crystal	symmetry	case	functional	result
ZnSiPBi	I2_12_12_1	-	PET-OMat-S+D3(BJ) (machine-learned potential)	G_Hill 26.28 GPa; VRH-averaged elastic modulus E 69.03 GPa; Voigt-Reuss-Hill Poisson ratio ν_VRH 0.313; longitudinal sound speed in the polycrystalline material 4.083 km/s; polycrystalline shear wave velocity 2.129 km/s; θD from elastic constants 246.3 K
ordered Rb0.75K0.25H	Cmmm	-	DFT (PBEsol)	G_Hill 9.46 GPa; VRH-averaged elastic modulus E 22.80 GPa; Voigt-Reuss-Hill Poisson ratio ν_VRH 0.205; longitudinal sound speed in the polycrystalline material 3.204 km/s; polycrystalline shear wave velocity 1.952 km/s; θD from elastic constants 219.4 K
ordered Mg0.25Hg0.75S0.5Te0.5	R3m	-	PET-OMAD-S (machine-learned potential)	G_Hill 14.05 GPa; VRH-averaged elastic modulus E 38.30 GPa; c11 67.92 GPa; c12 36.36 GPa; c13 33.24 GPa; c33 76.86 GPa
GaZr2N	R3m	-	MACE-MPA-0 (machine-learned potential)	G_Hill 73.34 GPa; VRH-averaged elastic modulus E 188.3 GPa; c11 241.4 GPa; c12 99.77 GPa; c13 101.7 GPa; c33 218.2 GPa
ScFBrI	R3m	-	SevenNet-l3i5+D3(BJ) (machine-learned potential)	G_Hill 5.19 GPa; VRH-averaged elastic modulus E 14.49 GPa; c11 50.96 GPa; c12 45.52 GPa; c13 4.35 GPa; c33 28.27 GPa
ZnPSeS2	C2/m	-	PET-OMAD-S+D3(BJ) (machine-learned potential)	G_Hill 27.86 GPa; VRH-averaged elastic modulus E 68.61 GPa; Voigt-Reuss-Hill Poisson ratio ν_VRH 0.231
Ag3Si	Pmm2	-	PET-MAD-S 1.6 (machine-learned potential)	G_Hill 17.08 GPa; VRH-averaged elastic modulus E 48.41 GPa; Voigt-Reuss-Hill Poisson ratio ν_VRH 0.417; longitudinal sound speed in the polycrystalline material 3.700 km/s; polycrystalline shear wave velocity 1.397 km/s; θD from elastic constants 184.7 K
AgLaSrS3	C2/m	-	PET-OMAD-S (machine-learned potential)	G_Hill 21.98 GPa; VRH-averaged elastic modulus E 57.36 GPa; highest Γ-point phonon frequency of the simulation cell 272.7 cm-1; Voigt-Reuss-Hill Poisson ratio ν_VRH 0.304; longitudinal sound speed in the polycrystalline material 3.990 km/s; polycrystalline shear wave velocity 2.116 km/s
Cd2MgPClI2	Pm	-	MACE-MPA-0 (machine-learned potential)	G_Hill 8.23 GPa; VRH-averaged elastic modulus E 21.15 GPa; Voigt-Reuss-Hill Poisson ratio ν_VRH 0.284; longitudinal sound speed in the polycrystalline material 2.647 km/s; polycrystalline shear wave velocity 1.453 km/s; θD from elastic constants 147.9 K
InPd3Mg2	R-3m	-	MACE-MPA-0 (machine-learned potential)	G_Hill 31.74 GPa; VRH-averaged elastic modulus E 84.75 GPa; c11 127.6 GPa; c12 49.51 GPa; c13 63.76 GPa; c33 174.3 GPa
Ca2SrAs2	P-3m1	-	PET-OMat-S (machine-learned potential)	G_Hill 20.62 GPa; VRH-averaged elastic modulus E 51.96 GPa; c11 67.48 GPa; c12 28.78 GPa; c13 24.93 GPa; c33 42.50 GPa
KRbTe	P4/nmm	-	DFT (PBEsol)	G_Hill 6.58 GPa; VRH-averaged elastic modulus E 16.94 GPa; c11 22.15 GPa; c12 5.16 GPa; c13 10.15 GPa
AuCuK2O4	Amm2	-	DFT (PBEsol)	G_Hill 16.04 GPa; VRH-averaged elastic modulus E 41.84 GPa; Voigt-Reuss-Hill Poisson ratio ν_VRH 0.304; longitudinal sound speed in the polycrystalline material 3.542 km/s; polycrystalline shear wave velocity 1.879 km/s
Ga2PdRhTi2	P-6m2	-	PET-OMAD-S (machine-learned potential)	G_Hill 37.21 GPa; VRH-averaged elastic modulus E 103.4 GPa; c11 262.4 GPa; c12 143.5 GPa; c13 89.24 GPa; c33 236.1 GPa
ordered In0.5Al0.25Ga0.25S	I-42m	-	PET-MAD-S 1.6 (machine-learned potential)	G_Hill 21.81 GPa; VRH-averaged elastic modulus E 54.96 GPa; c11 68.98 GPa; c12 27.91 GPa; c13 8.50 GPa; c33 118.8 GPa
ZnGaLa	C2/m	-	MACE-MPA-0 (machine-learned potential)	G_Hill 32.64 GPa; VRH-averaged elastic modulus E 81.40 GPa; Voigt-Reuss-Hill Poisson ratio ν_VRH 0.247; longitudinal sound speed in the polycrystalline material 3.825 km/s; polycrystalline shear wave velocity 2.217 km/s; θD from elastic constants 258.2 K
AgCuIn2	Amm2	-	PET-OMat-S (machine-learned potential)	G_Hill 15.86 GPa; VRH-averaged elastic modulus E 43.80 GPa; Voigt-Reuss-Hill Poisson ratio ν_VRH 0.381; longitudinal sound speed in the polycrystalline material 3.148 km/s; polycrystalline shear wave velocity 1.382 km/s; θD from elastic constants 171.0 K
TaAsP	P4/nmm	-	PET-OMat-S (machine-learned potential)	G_Hill 58.99 GPa; VRH-averaged elastic modulus E 154.8 GPa; c11 177.8 GPa; c12 101.9 GPa; c13 113.5 GPa; c33 236.3 GPa
GaAl2P2As	Imm2	-	PET-OMAD-S (machine-learned potential)	G_Hill 41.01 GPa; VRH-averaged elastic modulus E 104.3 GPa; Voigt-Reuss-Hill Poisson ratio ν_VRH 0.272; empirical Vickers hardness estimate 6.193 GPa; longitudinal sound speed in the polycrystalline material 6.196 km/s; polycrystalline shear wave velocity 3.468 km/s
Sn2GePb7	R3m	-	MACE-MPA-0 (machine-learned potential)	G_Hill 6.66 GPa; VRH-averaged elastic modulus E 18.56 GPa; c11 39.34 GPa; c12 24.50 GPa; c13 23.35 GPa; c33 37.72 GPa
β-tellurium trioxide	-	external pressure of 4 GPa	PET-OMAD-S (machine-learned potential)	G_Hill 87.39 GPa; VRH-averaged elastic modulus E 208.0 GPa; c11 201.9 GPa; c12 13.33 GPa; c13 94.35 GPa; c33 245.5 GPa
MoW2N6	C222	-	DFT (PBEsol)	G_Hill 22.11 GPa; VRH-averaged elastic modulus E 61.95 GPa; highest Γ-point phonon frequency of the simulation cell 1172 cm-1; excess enthalpy over a mechanical mixture of P6422 WN2 and P6422 MoN2 2.630 meV/atom; Voigt-Reuss-Hill Poisson ratio ν_VRH 0.401; longitudinal sound speed in the polycrystalline material 5.233 km/s
Ga6PdY	P4/mmm	-	DFT (PBEsol)	G_Hill 13.49 GPa; VRH-averaged elastic modulus E 38.52 GPa; c11 95.02 GPa; c12 80.35 GPa; c13 86.51 GPa; c33 115.6 GPa
Cd2K2STe2	C2/m	-	PET-OMAD-S (machine-learned potential)	G_Hill 6.81 GPa; VRH-averaged elastic modulus E 18.19 GPa; Voigt-Reuss-Hill Poisson ratio ν_VRH 0.336; longitudinal sound speed in the polycrystalline material 2.530 km/s; polycrystalline shear wave velocity 1.257 km/s; θD from elastic constants 131.6 K